Relaxed structures from a DFT study of RhCl(PF3)2 adsorbed on Rh(111) precovered with 10.2 O per nm²

They can include metastable forms and reference structures, such as a clean host or a free molecule. Learned potentials proposed many of the starting structures, and made any amorphous part.

A slab (ClF6O16P2Rh101), relaxed in rev-vdW-DF2 with the first 50 atoms held:
126
Lattice="13.4753 0 0 -6.7377 11.67 0 0 0 25" pbc="T T F"
Rh 0 1.556 6
Rh 2.695 1.556 6
Rh 5.39 1.556 6
Rh 8.085 1.556 6
Rh 10.78 1.556 6
Rh -1.347 3.89 6
Rh 1.348 3.89 6
Rh 4.043 3.89 6
Rh 6.738 3.89 6
Rh 9.433 3.89 6
Rh -2.695 6.224 6
Rh 0 6.224 6
Rh 2.695 6.224 6
Rh 5.39 6.224 6
Rh 8.085 6.224 6
Rh -4.043 8.558 6
Rh -1.347 8.558 6
Rh 1.348 8.558 6
Rh 4.043 8.558 6
Rh 6.738 8.558 6
Rh -5.39 10.892 6
Rh -2.695 10.892 6
Rh 0 10.892 6
Rh 2.695 10.892 6
Rh 5.39 10.892 6
Rh 1.348 0.778 8.2
Rh 4.043 0.778 8.2
Rh 6.738 0.778 8.2
Rh 9.433 0.778 8.2
Rh 12.128 0.778 8.2
Rh 0 3.112 8.2
Rh 2.695 3.112 8.2
Rh 5.39 3.112 8.2
Rh 8.085 3.112 8.2
Rh 10.78 3.112 8.2
Rh -1.347 5.446 8.2
Rh 1.348 5.446 8.2
Rh 4.043 5.446 8.2
Rh 6.738 5.446 8.2
Rh 9.433 5.446 8.2
Rh -2.695 7.78 8.2
Rh 0 7.78 8.2
Rh 2.695 7.78 8.2
Rh 5.39 7.78 8.2
Rh 8.085 7.78 8.2
Rh -4.043 10.114 8.2
Rh -1.347 10.114 8.2
Rh 1.348 10.114 8.2
Rh 4.043 10.114 8.2
Rh 6.738 10.114 8.2
Rh 10.784 0.003 10.343
Rh 9.439 2.331 10.343
Rh 2.694 4.659 10.349
Rh -1.359 7.005 10.344
Rh 6.744 7.013 10.346
Rh 0.004 0.005 10.363
Rh 5.404 0.004 10.395
Rh 8.072 0.01 10.362
Rh -1.341 2.338 10.409
Rh 1.348 2.336 10.408
Rh 4.035 2.341 10.376
Rh 6.734 2.338 10.391
Rh -0.002 4.665 10.393
Rh 5.394 4.673 10.391
Rh 8.089 4.663 10.385
Rh 10.779 4.66 10.389
Rh 1.354 6.986 10.362
Rh 4.04 6.999 10.386
Rh 9.431 7 10.37
Rh -5.387 9.329 10.385
Rh -2.702 9.332 10.386
Rh -0.005 9.346 10.356
Rh 2.693 9.338 10.377
Rh 5.383 9.341 10.382
Rh -4.042 11.657 10.35
Rh 5.362 10.876 12.519
Rh 2.744 1.516 12.646
Rh 8.038 1.512 12.623
Rh 5.406 1.554 12.631
Rh 1.426 3.938 12.646
Rh 9.418 3.881 12.619
Rh -2.746 6.24 12.599
Rh 2.696 6.221 12.55
Rh 8.119 6.235 12.611
Rh 0.013 6.295 12.611
Rh 5.38 6.31 12.624
Rh -1.324 8.599 12.614
Rh 1.383 8.565 12.567
Rh 6.7 8.617 12.628
Rh -5.394 10.846 12.601
Rh -2.641 10.85 12.619
Rh 2.674 10.821 12.574
Rh 0.025 10.913 12.609
Rh 3.99 3.937 12.655
Rh 6.681 3.933 12.74
Rh 3.956 8.595 12.688
Rh 0.04 1.548 12.8
Rh 10.783 1.526 12.788
Rh -1.293 3.933 12.766
Rh -4.044 8.565 12.93
O 9.345 0.655 13.843
O 8.073 3.082 13.835
O -1.349 5.576 13.85
O 12.14 0.585 13.883
O 1.439 0.696 13.876
O 4.11 0.718 13.865
O 5.3 3.103 13.878
O 0.13 3.184 13.915
O 10.747 3.182 13.877
O 2.715 4.813 13.936
O 6.729 5.554 13.861
O 0.051 7.851 13.85
O 5.318 7.866 13.886
O 9.43 6.861 13.956
O -2.554 9.397 13.951
O 7.943 9.405 13.951
Rh 2.479 9.421 14.767
Cl 0.322 10.696 14.963
F 1.369 6.497 15.818
F 5.407 10.181 15.934
P 2.241 7.743 16.17
P 3.874 10.394 16.164
F 10.573 0.274 16.345
F 3.548 7.012 16.633
F 1.62 8.071 17.572
F 3.814 9.98 17.681

A slab (ClF6O16P2Rh101), relaxed in rev-vdW-DF2 with the first 50 atoms held:
126
Lattice="13.4753 0 0 -6.7377 11.67 0 0 0 25" pbc="T T F"
Rh 0 1.556 6
Rh 2.695 1.556 6
Rh 5.39 1.556 6
Rh 8.085 1.556 6
Rh 10.78 1.556 6
Rh -1.347 3.89 6
Rh 1.348 3.89 6
Rh 4.043 3.89 6
Rh 6.738 3.89 6
Rh 9.433 3.89 6
Rh -2.695 6.224 6
Rh 0 6.224 6
Rh 2.695 6.224 6
Rh 5.39 6.224 6
Rh 8.085 6.224 6
Rh -4.043 8.558 6
Rh -1.347 8.558 6
Rh 1.348 8.558 6
Rh 4.043 8.558 6
Rh 6.738 8.558 6
Rh -5.39 10.892 6
Rh -2.695 10.892 6
Rh 0 10.892 6
Rh 2.695 10.892 6
Rh 5.39 10.892 6
Rh 1.348 0.778 8.2
Rh 4.043 0.778 8.2
Rh 6.738 0.778 8.2
Rh 9.433 0.778 8.2
Rh 12.128 0.778 8.2
Rh 0 3.112 8.2
Rh 2.695 3.112 8.2
Rh 5.39 3.112 8.2
Rh 8.085 3.112 8.2
Rh 10.78 3.112 8.2
Rh -1.347 5.446 8.2
Rh 1.348 5.446 8.2
Rh 4.043 5.446 8.2
Rh 6.738 5.446 8.2
Rh 9.433 5.446 8.2
Rh -2.695 7.78 8.2
Rh 0 7.78 8.2
Rh 2.695 7.78 8.2
Rh 5.39 7.78 8.2
Rh 8.085 7.78 8.2
Rh -4.043 10.114 8.2
Rh -1.347 10.114 8.2
Rh 1.348 10.114 8.2
Rh 4.043 10.114 8.2
Rh 6.738 10.114 8.2
Rh -0.015 4.668 10.346
Rh -4.051 11.657 10.347
Rh 4.038 11.668 10.345
Rh 8.09 0.004 10.373
Rh 1.35 2.336 10.372
Rh 4.055 2.346 10.369
Rh 6.737 2.339 10.398
Rh 9.431 2.326 10.385
Rh 12.124 2.333 10.377
Rh -2.7 4.675 10.359
Rh 2.712 4.672 10.366
Rh 5.38 4.663 10.414
Rh 8.095 4.67 10.359
Rh -4.034 7.01 10.426
Rh -1.356 7 10.367
Rh 1.348 7.012 10.358
Rh 4.045 6.999 10.398
Rh 6.743 7.01 10.361
Rh -5.388 9.33 10.357
Rh -2.7 9.329 10.365
Rh -0.007 9.331 10.401
Rh 2.702 9.339 10.373
Rh 5.382 9.34 10.387
Rh -1.339 11.666 10.358
Rh 6.734 11.667 10.377
Rh -1.339 3.879 12.524
Rh -5.394 10.907 12.523
Rh 2.658 1.568 12.561
Rh 5.332 1.595 12.617
Rh 10.835 1.577 12.612
Rh 1.339 3.854 12.561
Rh 4.036 3.886 12.646
Rh 6.704 3.892 12.647
Rh 9.494 3.893 12.614
Rh 2.697 6.15 12.615
Rh 0.001 6.21 12.595
Rh 5.375 6.197 12.644
Rh 8.071 6.217 12.628
Rh 1.324 8.543 12.61
Rh -1.353 8.555 12.604
Rh 6.774 8.615 12.617
Rh -2.704 10.9 12.591
Rh -0.026 10.877 12.613
Rh 5.438 10.932 12.614
Rh 0.091 1.613 12.668
Rh 8.061 1.574 12.77
Rh 4.049 8.529 12.77
Rh 2.685 10.886 12.876
Rh -2.678 6.186 12.957
Rh -4.063 8.594 12.967
O 3.954 0.798 13.835
O 1.321 5.36 13.839
O 6.619 0.763 13.855
O 12.236 0.845 13.851
O 9.503 0.89 13.9
O 8.107 3.214 13.856
O 10.894 4.441 13.938
O 6.698 5.426 13.875
O -1.163 7.073 13.919
O 2.624 7.685 13.85
O 5.49 7.751 13.856
O -2.538 9.465 13.921
O 7.951 9.552 13.942
O 1.195 10.025 13.892
O 4.176 10.122 13.898
O 9.284 6.914 14.008
Rh 1.533 2.441 14.749
Cl 3.697 3.685 14.984
F -0.427 4.855 15.855
F -4.055 11.24 15.893
P 1.655 0.724 16.12
P 0.154 3.435 16.147
F -6.384 11.544 16.305
F -1.178 2.681 16.48
F 1.969 1.021 17.631
F 0.668 3.691 17.609

A slab (ClF6O16P2Rh101), relaxed in rev-vdW-DF2 with the first 50 atoms held:
126
Lattice="13.4753 0 0 -6.7377 11.67 0 0 0 25" pbc="T T F"
Rh 0 1.556 6
Rh 2.695 1.556 6
Rh 5.39 1.556 6
Rh 8.085 1.556 6
Rh 10.78 1.556 6
Rh -1.347 3.89 6
Rh 1.348 3.89 6
Rh 4.043 3.89 6
Rh 6.738 3.89 6
Rh 9.433 3.89 6
Rh -2.695 6.224 6
Rh 0 6.224 6
Rh 2.695 6.224 6
Rh 5.39 6.224 6
Rh 8.085 6.224 6
Rh -4.043 8.558 6
Rh -1.347 8.558 6
Rh 1.348 8.558 6
Rh 4.043 8.558 6
Rh 6.738 8.558 6
Rh -5.39 10.892 6
Rh -2.695 10.892 6
Rh 0 10.892 6
Rh 2.695 10.892 6
Rh 5.39 10.892 6
Rh 1.348 0.778 8.2
Rh 4.043 0.778 8.2
Rh 6.738 0.778 8.2
Rh 9.433 0.778 8.2
Rh 12.128 0.778 8.2
Rh 0 3.112 8.2
Rh 2.695 3.112 8.2
Rh 5.39 3.112 8.2
Rh 8.085 3.112 8.2
Rh 10.78 3.112 8.2
Rh -1.347 5.446 8.2
Rh 1.348 5.446 8.2
Rh 4.043 5.446 8.2
Rh 6.738 5.446 8.2
Rh 9.433 5.446 8.2
Rh -2.695 7.78 8.2
Rh 0 7.78 8.2
Rh 2.695 7.78 8.2
Rh 5.39 7.78 8.2
Rh 8.085 7.78 8.2
Rh -4.043 10.114 8.2
Rh -1.347 10.114 8.2
Rh 1.348 10.114 8.2
Rh 4.043 10.114 8.2
Rh 6.738 10.114 8.2
Rh 9.438 2.328 10.342
Rh 0.001 9.349 10.338
Rh 0.014 0.004 10.376
Rh 2.691 0.001 10.367
Rh 8.076 0.009 10.37
Rh 10.794 0 10.378
Rh -1.336 2.334 10.394
Rh 1.35 2.333 10.363
Rh 4.041 2.338 10.366
Rh 6.737 2.332 10.392
Rh 0.003 4.658 10.39
Rh 2.697 4.656 10.369
Rh 5.403 4.675 10.363
Rh 8.086 4.67 10.391
Rh 10.77 4.666 10.363
Rh -4.042 7.001 10.351
Rh -1.35 6.993 10.359
Rh 1.355 6.991 10.373
Rh 4.036 7.005 10.397
Rh 6.734 7.007 10.389
Rh -2.69 9.337 10.373
Rh 2.694 9.337 10.391
Rh 5.374 9.344 10.371
Rh 8.086 9.319 10.358
Rh -1.336 11.667 10.404
Rh -1.317 8.614 12.518
Rh 5.384 1.519 12.623
Rh 8.048 1.511 12.618
Rh 0.077 1.572 12.642
Rh -1.335 3.916 12.618
Rh 4.025 3.876 12.611
Rh 9.437 3.884 12.628
Rh 2.664 6.242 12.629
Rh -2.741 6.254 12.634
Rh 8.15 6.288 12.62
Rh -3.987 8.514 12.638
Rh 1.356 8.602 12.603
Rh 6.726 8.567 12.612
Rh -2.656 10.847 12.625
Rh 2.671 10.832 12.586
Rh -5.332 10.86 12.627
Rh -0.014 10.914 12.636
Rh 5.387 10.874 12.647
Rh 2.682 1.544 12.673
Rh 1.347 3.821 12.651
Rh 6.745 3.91 12.749
Rh -0.022 6.255 12.73
Rh 5.371 6.259 12.736
Rh 3.928 8.625 12.714
Rh 10.805 1.528 12.759
O 9.361 0.672 13.837
O 5.339 3.054 13.848
O 3.97 5.427 13.847
O -0.051 7.927 13.837
O 6.777 10.111 13.837
O 4.062 0.73 13.866
O 12.232 0.754 13.864
O 8.117 3.066 13.851
O 10.814 3.164 13.853
O 1.364 5.39 13.854
O -1.42 5.464 13.865
O 6.831 5.536 13.867
O 5.319 7.891 13.859
O -3.974 10.054 13.868
O 1.381 2.319 13.969
O -4.035 7.015 13.956
Rh 2.433 9.483 14.817
Cl 0.278 10.728 14.982
F 0.94 6.863 16.12
F 10.708 0.394 16.151
P 3.764 10.521 16.245
P 2.156 7.829 16.253
F 5.253 10.05 16.32
F 3.319 6.791 16.385
F 1.975 8.186 17.771
F 3.413 10.448 17.774

A slab (ClF6O16P2Rh101), relaxed in rev-vdW-DF2 with the first 50 atoms held:
126
Lattice="13.4753 0 0 -6.7377 11.67 0 0 0 25" pbc="T T F"
Rh 0 1.556 6
Rh 2.695 1.556 6
Rh 5.39 1.556 6
Rh 8.085 1.556 6
Rh 10.78 1.556 6
Rh -1.347 3.89 6
Rh 1.348 3.89 6
Rh 4.043 3.89 6
Rh 6.738 3.89 6
Rh 9.433 3.89 6
Rh -2.695 6.224 6
Rh 0 6.224 6
Rh 2.695 6.224 6
Rh 5.39 6.224 6
Rh 8.085 6.224 6
Rh -4.043 8.558 6
Rh -1.347 8.558 6
Rh 1.348 8.558 6
Rh 4.043 8.558 6
Rh 6.738 8.558 6
Rh -5.39 10.892 6
Rh -2.695 10.892 6
Rh 0 10.892 6
Rh 2.695 10.892 6
Rh 5.39 10.892 6
Rh 1.348 0.778 8.2
Rh 4.043 0.778 8.2
Rh 6.738 0.778 8.2
Rh 9.433 0.778 8.2
Rh 12.128 0.778 8.2
Rh 0 3.112 8.2
Rh 2.695 3.112 8.2
Rh 5.39 3.112 8.2
Rh 8.085 3.112 8.2
Rh 10.78 3.112 8.2
Rh -1.347 5.446 8.2
Rh 1.348 5.446 8.2
Rh 4.043 5.446 8.2
Rh 6.738 5.446 8.2
Rh 9.433 5.446 8.2
Rh -2.695 7.78 8.2
Rh 0 7.78 8.2
Rh 2.695 7.78 8.2
Rh 5.39 7.78 8.2
Rh 8.085 7.78 8.2
Rh -4.043 10.114 8.2
Rh -1.347 10.114 8.2
Rh 1.348 10.114 8.2
Rh 4.043 10.114 8.2
Rh 6.738 10.114 8.2
Rh 10.773 4.667 10.342
Rh 1.35 7.012 10.347
Rh -4.049 11.657 10.35
Rh 4.04 11.667 10.344
Rh 8.093 0.001 10.373
Rh 13.473 0 10.377
Rh -1.349 2.338 10.378
Rh 1.351 2.339 10.368
Rh 4.056 2.346 10.368
Rh 6.738 2.337 10.397
Rh 9.434 2.323 10.386
Rh -0.011 4.677 10.354
Rh 2.713 4.675 10.368
Rh 5.38 4.663 10.417
Rh 8.093 4.667 10.357
Rh -4.045 7.012 10.404
Rh -1.362 7.002 10.385
Rh 4.042 7.001 10.394
Rh 6.74 7.011 10.356
Rh -5.389 9.332 10.352
Rh -2.695 9.334 10.368
Rh 0.005 9.34 10.397
Rh 2.694 9.336 10.412
Rh 5.377 9.341 10.385
Rh -1.338 11.667 10.36
Rh -1.33 3.894 12.528
Rh -5.391 10.899 12.526
Rh 2.662 1.562 12.563
Rh 5.331 1.601 12.612
Rh 10.855 1.585 12.614
Rh 1.345 3.844 12.55
Rh 4.042 3.884 12.643
Rh 9.509 3.896 12.638
Rh 2.703 6.147 12.627
Rh -0.033 6.189 12.606
Rh 5.388 6.193 12.641
Rh 8.072 6.221 12.637
Rh -1.409 8.557 12.589
Rh 6.787 8.61 12.606
Rh -2.699 10.893 12.608
Rh -0.036 10.904 12.612
Rh 5.449 10.934 12.611
Rh 0.093 1.612 12.665
Rh 6.713 3.892 12.652
Rh -2.697 6.192 12.688
Rh 4.068 8.53 12.748
Rh 8.077 1.593 12.763
Rh 1.314 8.509 12.819
Rh 2.711 10.902 12.828
Rh -4.056 8.602 12.934
O 3.96 0.799 13.841
O 1.317 5.344 13.822
O 5.502 7.752 13.848
O 6.626 0.796 13.851
O 12.248 0.84 13.857
O 9.514 0.889 13.887
O 8.119 3.22 13.865
O -2.539 4.581 13.902
O 6.709 5.429 13.88
O 9.405 6.892 13.929
O -0.172 7.702 13.873
O 2.731 7.655 13.895
O -2.555 9.438 13.942
O 7.957 9.528 13.94
O 1.233 10.136 13.893
O 4.18 10.124 13.881
Rh 1.539 2.456 14.746
Cl 3.695 3.707 14.983
F -4.154 11.193 15.838
F -0.314 4.908 15.95
P 0.086 3.407 16.102
P 1.779 0.814 16.189
F -1.339 2.766 16.18
F 0.47 0.149 16.739
F 2.477 1.164 17.55
F 0.432 3.409 17.637
